{"compound": "CrRhNi2", "space_group": "F222", "system": "neutral vacancy on the nickel sublattice (site 2 of 2), 32 atoms/cell", "method": "DFT (PBEsol)", "electronic DOS in a window of about ±0.4 eV centered on the Fermi energy [states/eV per atom]": 1.254, "maximum site-projected spin moment [μB]": 1.439}